Simulation summary

amorphous SiO2 with 4.1 OH/nm², reaction O-H* + Mo(cht)(CO)3 → O-Mo(CO)3(cht·H)* (Mo(cht)(CO)3 = tricarbonyl(cycloheptatriene)molybdenum), cell footprint 1.45 nm², gas pressure set to 10 Pa by transition-state theory on r2SCAN+rVV10 (remark: this method missed its lab check on sticking probabilities; a lower path may exist; one patch of a glass that a learned potential made; the product can fall back, so it assumes a further step that takes 1 s; the slab has a lower form) => log10 of the site-normalised net rate (s⁻¹) at 150 °C, parallel reactions not considered -2.2, log10 of the site-normalised net rate (s⁻¹) at 250 °C, parallel reactions not considered -4.4, log10 of the site-normalised net rate (s⁻¹) at 350 °C, parallel reactions not considered -5.9, log10 of the site-normalised net rate (s⁻¹) at 450 °C, parallel reactions not considered -7.0